Computed values

* the reaction Co(PF3)* → Co* + PF3* on Co/Si-terminated CoSi2(110): RPBE//rev-vdW-DF2 activation barrier relative to the adsorbed reactant 0.84 eV
* cyclo[CH(SiH3)CHCHCHCH]* → cyclo[CH(SiH2)CHCHCHCH]* + H* step on tetragonal MoSi2(110) (Mo/Si termination): RPBE//rev-vdW-DF2 (remark: an earlier saddle may be higher) activation barrier relative to the adsorbed reactant 0.09 eV, transition-state energy relative to the gas-phase reactant -0.65 eV
* Rh(100): BH2OC(CF3)(CHC(CF3)(O))* -> BHOC(CF3)(CHC(CF3)(O))* + H*: optB88-vdW//rev-vdW-DF2 (remark: the same calculation in rev-vdW-DF2 missed its lab check; a lower, chelated state may have been missed) activation barrier relative to the adsorbed reactant 0.01 eV
* *HCOOH → *COOH + *H on C6H6*-precovered Mo(110), 1.7 C6H6* nm⁻², supercell area of 1.75 nm²: r2SCAN+rVV10//rev-vdW-DF2 (remark: the same calculation in rev-vdW-DF2 missed its lab check on clean surfaces' barriers; the barrier may be too high, as the path starts above the reactants' lowest state) activation barrier relative to the adsorbed reactant 0.34 eV, reverse Ea relative to isolated adsorbed products 0.89 eV